{"formula": "SiBrCl3 surface species on a NbSi2(10-12) slab with silicon termination", "xc": "optB88-vdW//rev-vdW-DF2", "remark": "the same calculation in rev-vdW-DF2 missed its lab check on binding energies", "harmonic ΔG_ads at 200 °C, 10 Pa [eV]": 0.71, "harmonic ΔG_ads at 300 °C, 10 Pa [eV]": 0.96, "harmonic ΔG_ads at 400 °C, 10 Pa [eV]": 1.20}
{"formula": "CH3CH2CH3 on (131)-oriented C54 TiSi2 with a mixed Si/Ti terminating layer (crystal axes chosen so that a < b < c)", "xc": "optB88-vdW//rev-vdW-DF2", "remark": "the same calculation in rev-vdW-DF2 missed its lab check on binding energies", "harmonic ΔG_ads at 200 °C, 10 Pa [eV]": 0.42, "harmonic ΔG_ads at 300 °C, 10 Pa [eV]": 0.64, "harmonic ΔG_ads at 400 °C, 10 Pa [eV]": 0.87}
{"formula": "cyclo-C(CH2CH3)CH2CH2CH2CH/IrAl(110) (Al/Ir termination)", "xc": "r2SCAN+rVV10//rev-vdW-DF2", "remark": "the same calculation in rev-vdW-DF2 missed its lab check on binding energies", "harmonic ΔG_ads at 200 °C, 10 Pa [eV]": -0.09, "harmonic ΔG_ads at 300 °C, 10 Pa [eV]": 0.20, "harmonic ΔG_ads at 400 °C, 10 Pa [eV]": 0.48}
{"formula": "MoCl3 on Si-terminated tetragonal MoSi2(112)", "xc": "optB88-vdW//rev-vdW-DF2", "remark": "the same calculation in rev-vdW-DF2 missed its lab check on binding energies; some starts fell apart, so it may be short-lived", "harmonic ΔG_ads at 200 °C, 10 Pa [eV]": -3.25, "harmonic ΔG_ads at 300 °C, 10 Pa [eV]": -2.96, "harmonic ΔG_ads at 400 °C, 10 Pa [eV]": -2.68}
{"formula": "NH3 adsorbed on Al/Rh-terminated RhAl(110)", "xc": "r2SCAN+rVV10//rev-vdW-DF2", "remark": "the same calculation in rev-vdW-DF2 missed its lab check on binding energies", "harmonic ΔG_ads at 200 °C, 10 Pa [eV]": 0.12, "harmonic ΔG_ads at 300 °C, 10 Pa [eV]": 0.33, "harmonic ΔG_ads at 400 °C, 10 Pa [eV]": 0.55}
{"formula": "HI adsorbed on Ru(0001)", "xc": "optB88-vdW//rev-vdW-DF2", "remark": "the same calculation in rev-vdW-DF2 missed its lab check on binding energies; some starts fell apart, so it may be short-lived", "harmonic ΔG_ads at 200 °C, 10 Pa [eV]": 0.28, "harmonic ΔG_ads at 300 °C, 10 Pa [eV]": 0.49, "harmonic ΔG_ads at 400 °C, 10 Pa [eV]": 0.70}
{"formula": "Al(acetylacetonato)(CH3)2 on a (111)-oriented Mo substrate", "case": "acac: acetylacetonate", "xc": "RPBE//rev-vdW-DF2", "remark": "the same calculation in rev-vdW-DF2 missed its lab check on binding energies", "harmonic ΔG_ads at 200 °C, 10 Pa [eV]": 0.60, "harmonic ΔG_ads at 300 °C, 10 Pa [eV]": 0.92, "harmonic ΔG_ads at 400 °C, 10 Pa [eV]": 1.25}
{"formula": "AlHF2 on the mixed aluminum/nickel-terminated NiAl (110) surface", "xc": "r2SCAN+rVV10//rev-vdW-DF2", "remark": "the same calculation in rev-vdW-DF2 missed its lab check on binding energies", "harmonic ΔG_ads at 200 °C, 10 Pa [eV]": -1.04, "harmonic ΔG_ads at 300 °C, 10 Pa [eV]": -0.78, "harmonic ΔG_ads at 400 °C, 10 Pa [eV]": -0.53}
{"formula": "adsorbed cyclo-C(CH2)CHCHCHCH on the (111) surface of rhodium", "xc": "r2SCAN+rVV10//rev-vdW-DF2", "remark": "the same calculation in rev-vdW-DF2 missed its lab check on binding energies; the slab's lower magnetic state isn't used", "harmonic ΔG_ads at 200 °C, 10 Pa [eV]": -2.78, "harmonic ΔG_ads at 300 °C, 10 Pa [eV]": -2.49, "harmonic ΔG_ads at 400 °C, 10 Pa [eV]": -2.20}
{"formula": "MoOBr4 adsorbed on Si-terminated Mo3Si(110)", "xc": "RPBE//rev-vdW-DF2", "remark": "the same calculation in rev-vdW-DF2 missed its lab check on binding energies", "harmonic ΔG_ads at 200 °C, 10 Pa [eV]": -0.44, "harmonic ΔG_ads at 300 °C, 10 Pa [eV]": -0.15, "harmonic ΔG_ads at 400 °C, 10 Pa [eV]": 0.13}
{"formula": "BH3 adsorbed on Ni(111)", "xc": "rev-vdW-DF2", "remark": "this method missed its lab check on binding energies", "harmonic ΔG_ads at 200 °C, 10 Pa [eV]": -1.10, "harmonic ΔG_ads at 300 °C, 10 Pa [eV]": -0.86, "harmonic ΔG_ads at 400 °C, 10 Pa [eV]": -0.61}
{"formula": "atomic Cl surface species on the Si-terminated (10-12) face of TaSi2", "xc": "r2SCAN+rVV10//rev-vdW-DF2", "remark": "the same calculation in rev-vdW-DF2 missed its lab check on binding energies", "harmonic ΔG_ads at 200 °C, 10 Pa [eV]": -2.71, "harmonic ΔG_ads at 300 °C, 10 Pa [eV]": -2.50, "harmonic ΔG_ads at 400 °C, 10 Pa [eV]": -2.29}
{"formula": "CH3OH surface species on a CoSi2(111) slab with silicon termination", "xc": "optB88-vdW//rev-vdW-DF2", "remark": "the same calculation in rev-vdW-DF2 missed its lab check on binding energies", "harmonic ΔG_ads at 200 °C, 10 Pa [eV]": 0.62, "harmonic ΔG_ads at 300 °C, 10 Pa [eV]": 0.85, "harmonic ΔG_ads at 400 °C, 10 Pa [eV]": 1.08}
{"formula": "Si3H8 on Si-terminated tetragonal WSi2(112)", "xc": "optB88-vdW//rev-vdW-DF2", "remark": "the same calculation in rev-vdW-DF2 missed its lab check on binding energies", "harmonic ΔG_ads at 200 °C, 10 Pa [eV]": 0.59, "harmonic ΔG_ads at 300 °C, 10 Pa [eV]": 0.83, "harmonic ΔG_ads at 400 °C, 10 Pa [eV]": 1.07}
{"formula": "Al(EtCp)Cl2 adsorbed on Al-terminated RuAl(100)", "xc": "RPBE//rev-vdW-DF2", "remark": "the same calculation in rev-vdW-DF2 missed its lab check on binding energies", "harmonic ΔG_ads at 200 °C, 10 Pa [eV]": 0.50, "harmonic ΔG_ads at 300 °C, 10 Pa [eV]": 0.81, "harmonic ΔG_ads at 400 °C, 10 Pa [eV]": 1.11}
{"formula": "MeCpH adsorbed on Ir(111)", "case": "MeCpH: 1-methylcyclopentadiene", "xc": "optB88-vdW//rev-vdW-DF2", "remark": "the same calculation in rev-vdW-DF2 missed its lab check on binding energies", "harmonic ΔG_ads at 200 °C, 10 Pa [eV]": -0.91, "harmonic ΔG_ads at 300 °C, 10 Pa [eV]": -0.60, "harmonic ΔG_ads at 400 °C, 10 Pa [eV]": -0.30}
{"formula": "H2O surface species on an Al3Ti(110) slab with aluminum termination", "xc": "optB88-vdW//rev-vdW-DF2", "remark": "the same calculation in rev-vdW-DF2 missed its lab check on binding energies", "harmonic ΔG_ads at 200 °C, 10 Pa [eV]": 0.56, "harmonic ΔG_ads at 300 °C, 10 Pa [eV]": 0.77, "harmonic ΔG_ads at 400 °C, 10 Pa [eV]": 0.98}
{"formula": "MoO2I surface species on a Mo5Si3(110) slab with silicon termination", "xc": "r2SCAN+rVV10//rev-vdW-DF2", "remark": "the same calculation in rev-vdW-DF2 missed its lab check on binding energies", "harmonic ΔG_ads at 200 °C, 10 Pa [eV]": -3.26, "harmonic ΔG_ads at 300 °C, 10 Pa [eV]": -2.94, "harmonic ΔG_ads at 400 °C, 10 Pa [eV]": -2.63}
{"formula": "C2H6 adsorbed on Si-terminated PtSi(011) (axes b < a < c)", "xc": "optB88-vdW//rev-vdW-DF2", "remark": "the same calculation in rev-vdW-DF2 missed its lab check on binding energies", "harmonic ΔG_ads at 200 °C, 10 Pa [eV]": 0.64, "harmonic ΔG_ads at 300 °C, 10 Pa [eV]": 0.82, "harmonic ΔG_ads at 400 °C, 10 Pa [eV]": 1.00}
{"formula": "CH3OH adsorbed on Si-terminated IrSi(011) (axes b < a < c)", "xc": "r2SCAN+rVV10//rev-vdW-DF2", "remark": "the same calculation in rev-vdW-DF2 missed its lab check on binding energies", "harmonic ΔG_ads at 200 °C, 10 Pa [eV]": 0.02, "harmonic ΔG_ads at 300 °C, 10 Pa [eV]": 0.26, "harmonic ΔG_ads at 400 °C, 10 Pa [eV]": 0.50}
{"formula": "AlCp adsorbed on Al-terminated Al3Ta(110)", "xc": "optB88-vdW//rev-vdW-DF2", "remark": "the same calculation in rev-vdW-DF2 missed its lab check on binding energies", "harmonic ΔG_ads at 200 °C, 10 Pa [eV]": -0.14, "harmonic ΔG_ads at 300 °C, 10 Pa [eV]": 0.11, "harmonic ΔG_ads at 400 °C, 10 Pa [eV]": 0.35}
{"formula": "CH3CH(CH3)NH2 adsorbed on Al-terminated theta-CuAl2(001)", "xc": "RPBE//rev-vdW-DF2", "remark": "the same calculation in rev-vdW-DF2 missed its lab check on binding energies", "harmonic ΔG_ads at 200 °C, 10 Pa [eV]": 0.77, "harmonic ΔG_ads at 300 °C, 10 Pa [eV]": 1.02, "harmonic ΔG_ads at 400 °C, 10 Pa [eV]": 1.27}
{"formula": "atomic I adsorbed on Ni/Si-terminated NiSi(010) (axes b < a < c)", "xc": "r2SCAN+rVV10//rev-vdW-DF2", "remark": "the same calculation in rev-vdW-DF2 missed its lab check on binding energies", "harmonic ΔG_ads at 200 °C, 10 Pa [eV]": -1.84, "harmonic ΔG_ads at 300 °C, 10 Pa [eV]": -1.63, "harmonic ΔG_ads at 400 °C, 10 Pa [eV]": -1.43}
{"formula": "CH2NH adsorbed on RhSi(011) (MnP type, b < a < c setting) with Si termination", "xc": "r2SCAN+rVV10//rev-vdW-DF2", "remark": "the same calculation in rev-vdW-DF2 missed its lab check on binding energies", "harmonic ΔG_ads at 200 °C, 10 Pa [eV]": -0.32, "harmonic ΔG_ads at 300 °C, 10 Pa [eV]": -0.05, "harmonic ΔG_ads at 400 °C, 10 Pa [eV]": 0.23}
{"formula": "cyclo[C(CCH2)CHCHCHCH] on Ni-terminated δ-Ni2Si(100) (axes b < a < c)", "xc": "RPBE//rev-vdW-DF2", "remark": "the same calculation in rev-vdW-DF2 missed its lab check on binding energies", "harmonic ΔG_ads at 200 °C, 10 Pa [eV]": 0.12, "harmonic ΔG_ads at 300 °C, 10 Pa [eV]": 0.42, "harmonic ΔG_ads at 400 °C, 10 Pa [eV]": 0.72}
{"formula": "CH2NH adsorbed on Si-terminated ZrSi2(021) (axes c < a < b)", "xc": "RPBE//rev-vdW-DF2", "remark": "the same calculation in rev-vdW-DF2 missed its lab check on binding energies", "harmonic ΔG_ads at 200 °C, 10 Pa [eV]": 0.20, "harmonic ΔG_ads at 300 °C, 10 Pa [eV]": 0.48, "harmonic ΔG_ads at 400 °C, 10 Pa [eV]": 0.75}
{"formula": "Al(C2H5)2(MeCp) adsorbed on Al/Sc-terminated Al3Sc(111)", "xc": "r2SCAN+rVV10//rev-vdW-DF2", "remark": "the same calculation in rev-vdW-DF2 missed its lab check on binding energies", "harmonic ΔG_ads at 200 °C, 10 Pa [eV]": -0.21, "harmonic ΔG_ads at 300 °C, 10 Pa [eV]": 0.09, "harmonic ΔG_ads at 400 °C, 10 Pa [eV]": 0.39}
{"formula": "HCN adsorbate on the Si termination of TiSi(210) (axis convention b < c < a)", "xc": "r2SCAN+rVV10//rev-vdW-DF2", "remark": "the same calculation in rev-vdW-DF2 missed its lab check on binding energies", "harmonic ΔG_ads at 200 °C, 10 Pa [eV]": -0.66, "harmonic ΔG_ads at 300 °C, 10 Pa [eV]": -0.40, "harmonic ΔG_ads at 400 °C, 10 Pa [eV]": -0.14}
{"formula": "Al(C2H5)2Cp adsorbed on Al-terminated γ-TiAl(110)", "xc": "rev-vdW-DF2", "remark": "this method missed its lab check on binding energies; some starts fell apart, so it may be short-lived", "harmonic ΔG_ads at 200 °C, 10 Pa [eV]": 0.30, "harmonic ΔG_ads at 300 °C, 10 Pa [eV]": 0.61, "harmonic ΔG_ads at 400 °C, 10 Pa [eV]": 0.91}
{"formula": "Co(Me-amd)2 adsorbed on Al/Co-terminated CoAl(110)", "case": "Me-amd: N,N'-dimethylacetamidinate", "xc": "rev-vdW-DF2", "remark": "this method missed its lab check on binding energies", "harmonic ΔG_ads at 200 °C, 10 Pa [eV]": -1.65, "harmonic ΔG_ads at 300 °C, 10 Pa [eV]": -1.23, "harmonic ΔG_ads at 400 °C, 10 Pa [eV]": -0.82}
{"formula": "SiF3CH3 adsorbed on Ru/Si-terminated CsCl-type RuSi(110)", "xc": "optB88-vdW//rev-vdW-DF2", "remark": "the same calculation in rev-vdW-DF2 missed its lab check on binding energies", "harmonic ΔG_ads at 200 °C, 10 Pa [eV]": 0.76, "harmonic ΔG_ads at 300 °C, 10 Pa [eV]": 0.98, "harmonic ΔG_ads at 400 °C, 10 Pa [eV]": 1.20}